Compound; System; Theory; Remark; Result
amorphous InGaZnO4 (cooled at 270 K/ps); "Zn atom (bonded to 4 O; 3.58 Å from the defect) at an O vacancy (charge +2; the missing O was bonded to 1 In, 1 Ga and 1 Zn; nearest metals Zn at 1.7 Å, In at 2.1 Å, Ga at 2.9 Å, Zn at 3.2 Å and Zn at 3.5 Å)"; DFT-r2SCAN; "such values missed their lab check; a learned potential made the glass; includes a lasting rearrangement of the glass"; "C_Q(⁶⁷Zn) -18.8 MHz; EFG asymmetry parameter η 0.81"
amorphous Si3N4 with 4.3 NH2 and 4.3 NH per nm²; "reaction N-H* + Ru(EtCp)2 → N-Ru(EtCp)* + EtCpH (Ru(EtCp)2 = bis(ethylcyclopentadienyl)ruthenium) at a full inhibitor layer of hexafluoroacetylacetone (enol) (bound by Hhfac + NH2* → C5HO2F6* + NH3; 1.7 per nm²), less one molecule per cell,, 1.16 nm² cell"; HSE06-D3(BJ)//r2SCAN+rVV10; "not checked against measurements; its edge-sharing tetrahedra may be unusually reactive; one patch of a glass that a learned potential made; the slab has a lower form"; "ETS relative to the separated reactants 1.56 eV; activation barrier from the adsorbed state 2.84 eV; ΔE‡ shift of the TS level by the inhibitor (inhibited − uninhibited, best site on each) -0.11 eV; reaction energy before product desorption, relative to the separated reactants 0.68 eV; reaction energy including product desorption, relative to the separated reactants 1.76 eV"
amorphous In-Ga-Zn-O (In:Ga:Zn = 10:1:1); "11 non-hydroxyl O atoms (those within 4 Å of the defect) at interstitial H (charge -1; as a hydroxyl; nearest metals In at 2.5 Å, In at 2.6 Å, In at 2.8 Å, In at 2.8 Å and Zn at 3.4 Å)"; DFT-r2SCAN; "not checked against measurements; a learned potential made the glass; it may ionize in a larger cell; metals trap two of the electrons, and in HSE06 such forms are almost never as stable as charge +1; without the cell's charged background, about 0.2 eV higher per unit of positive charge"; initial-state contribution to the mean oxygen 1s binding-energy shift from the same atoms in the absence of the defect -0.06 eV
C-doped polar orthorhombic ZrO2 (Pca2₁) with C on 6.25% of cation sites; zero external stress, random alloy modelled by one Zr30C2O64 SQS; DFT-PBEsol; -; "average clamped static dielectric constant 24.8; low-frequency dielectric constant along [100], the long axis, at constant strain 21.7; b-axis static k value at fixed strain 25.5; static dielectric tensor component ε33 at fixed strain, with 3 along the polar axis c 27.2"